Simulation summary

PbGeSeO6 in P312, trigonal (uniaxial strain ε = -0.75% along [0001]) was studied in N12, where its volume per atom equals 12.6 A^3/atom.
Within OFR2, NbTa2Fe3 in P4/mmm, tetragonal is found to have a volume per atom of 14.0 A^3/atom.
Within PBEsol, InCuFe2S4 in I-42m, tetragonal (+1.5% (001) biaxial strain) is found to have a volume per atom of 18.9 A^3/atom.
SrLa2Al2Ge4 in P-1, triclinic (P-1 configuration) was studied in PET-MAD-S 1.6 (machine-learned potential), where its volume per atom equals 23.5 A^3/atom.
HfSnO4 in I-4m2 was studied in vdW-DF3-opt1, where its volume per atom equals 14.0 A^3/atom.
Ti3CrAl2C2 in P3m1, trigonal was studied in BEEF-vdW, where its volume per atom equals 13.2 A^3/atom.
In2Al3N3P2 in R3m was studied in PBEsol, where its volume per atom equals 15.8 A^3/atom.
Within PBEsol, Co4AgRu5 in P4/mmm is found to have a volume per atom of 12.4 A^3/atom.